First-principles data

formula, system, theory, remark, +2/+1 trap level above the valence band edge of amorphous In2O3 [eV], (+2/+1) charge transition level below the CBM of amorphous In2O3 [eV], +2/+1 trap level above the valence band edge of amorphous HfO2 [eV], (+2/+1) charge transition level below the CBM of amorphous HfO2 [eV]
extra O atom at an interstitial site near the amorphous HfO2/amorphous In2O3 interface, "1.4 Å deep in the a-In2O3 layer measured from interface 1, with bonds to 2 In and 1 O when charged +2, and to 4 In when charged -2", HSE06, one site in one model; a metastable level; the glass itself may hold the carrier; includes a wider rearrangement of the stack; the defect moves or rebonds away from this site; not converged with the cell's size; its depth differs with its charge; this method missed its lab check, 1.68, 0.35, 1.96, 3.60